First-principles data

Within PBE0-1/3, LaAg3AuIn (R3m) (remark: doubtful: it includes the strain energy of another functional's geometry) is found to have a LaAg4In–LaAu4In mixing energy (F-43m endmembers as reference) of -20.44 meV/atom.